Computed values

Crystal, Space group, Case, Method, Formation energy [eV/atom]
Mn-Cu compound Mn2Cu, #69, -, r²SCAN, -0.01
BiTeS4, #5, nonmagnetic calculation, r2SCAN+rVV10, -0.13
TaFeAl2, P1, -, r²SCAN, -0.29
MgSnSb2 (magnesium tin antimonide), #160, -, r2SCAN+rVV10, -0.14
MgVO2, P2/c, -, r²SCAN, -2.60
KTc4O8 (potassium technetium oxide), #12, nonmagnetic calculation, r²SCAN, -1.58
Sc4Co3B4 (scandium cobalt boride), #191, -, r²SCAN, -0.51
chalcopyrite lithium aluminum telluride, -, -, r2SCAN+rVV10, -0.83
CuHfSnO5 (copper hafnium tin oxide), #14, -, r2SCAN+rVV10, -2.32
CaZn3S4 (calcium zinc sulfide), #31, -, r²SCAN, -1.31
BaVC, Pmm2, -, r²SCAN, -0.34
SnPO3Cl3, #2, -, r²SCAN, -1.68
Mn3ZrS5 (manganese zirconium sulfide), #12, -, r2SCAN+rVV10, -1.32
Y-Ni-Bi compound YNiBi, #62, -, r²SCAN, -0.59
Ag2RuSiSe5, #2, nonmagnetic calculation, r2SCAN+rVV10, -0.21
Na10Ni7Al12O36 (sodium nickel aluminum oxide), #5, -, r²SCAN, -2.27
spinel zinc indate, #227, -, r²SCAN, -1.76
Hf-Zr-Re-Zn compound HfZr3Re6Zn2, #156, -, r²SCAN, -0.40
Rh-Ir-Al compound Rh7IrAl8, #123, -, r²SCAN, -1.15
LiGa3GeBiSb, #156, -, r2SCAN+D4, -0.18
Sc5C3As, C2/m, -, r²SCAN, -0.82
Sc-Mn compound Sc2Mn5, #2, -, r²SCAN, -0.08
Ni-Bi compound Ni2Bi, #139, -, r2SCAN+rVV10, 0.27
AuScTe3 (gold scandium telluride), #2, -, r2SCAN+rVV10, -0.65